First-principles data

Calculations on one Ar atom on free-standing graphene with a divacancy whose 4 rim atoms each carry one H (at the penetration transition state) with r²SCAN+rVV10 yield a guest–midplane distance of 0.00 Å, an off-center distance from the middle of the defect, parallel to the surface of 0.00 Å, a Bader effective charge of Ar of 0.02 e, a nearest-neighbor distance from guest Ar to sheet C of 2.40 Å, a nearest-neighbor distance from guest Ar to sheet H of 2.23 Å and a pore widening as mean in-plane displacement of the nearest C atoms away from the guest of 0.15 Å.
Calculations on one F atom on free-standing graphene with a six-atom hole (one ring) whose 6 rim atoms each carry one F (where the atom lands) with r²SCAN+rVV10 yield a guest–midplane distance of 1.47 Å, a Bader effective charge of F of -0.63 e, a local magnetic moment of F (PAW sphere) of 0.02 Bohr magnetons, a nearest-neighbor distance from guest F to sheet C of 1.40 Å, a maximum displacement d_max of any atom in the sheet of 0.80 Å and a net spin magnetisation of 1 Bohr magnetons.
Calculations on single Cr atom on suspended pristine single-layer 1H-MoS2, 6% biaxial tension applied (transition state for permeation through the layer) with r²SCAN+rVV10 yield a distance of the atom from the monolayer mid-plane of 1.35 Å, a Q_B(Cr) of 0.98 e, a local magnetic moment on the Cr atom from Hirshfeld partitioning of 3.10 Bohr magnetons, a M_tot of 2 Bohr magnetons, a shortest Cr-S distance of 2.21 Å and a shortest Cr-Mo distance of 2.50 Å.
With rev-vdW-DF2, we obtain for one Pb atom on free-standing monolayer 1H-NbS2 with two S vacancies, one in each face and as close as they can be (at the transition state for passing through) a distance of the atom from the monolayer mid-plane of 0.17 Å, a Q_B(Pb) of 0.09 e, a local magnetic moment on the Pb atom from Hirshfeld partitioning of 0.00 Bohr magnetons, a M_tot of 0.0 Bohr magnetons, a shortest Pb-Nb distance of 2.77 Å and a deformation energy of the sheet of 2.51 eV.
Calculations on Nb single atom + V_S(top) + V_S(bottom), nearest pair, in free-standing 1T-TiS2 monolayer (at the lowest-energy site) with r²SCAN+rVV10 yield a distance of the atom from the monolayer mid-plane of 1.32 Å, a Q_B(Nb) of 1.26 e, a shortest Nb-S distance of 2.40 Å and a shortest Nb-Ti distance of 2.68 Å.
Calculations on one F atom on free-standing monolayer 1H-MoS2 with two S vacancies, one in each face and as close as they can be (at the penetration transition state) with r²SCAN+rVV10 (remark: bonds of the sheet break open) yield a guest–midplane distance of 0.00 Å, a Bader effective charge of F of -0.78 e, a local magnetic moment of F (PAW sphere) of 0.02 Bohr magnetons, a nearest-neighbor distance from guest F to sheet Mo of 2.09 Å, a maximum displacement d_max of any atom in the sheet of 0.46 Å and a sheet deformation energy of 2.43 eV.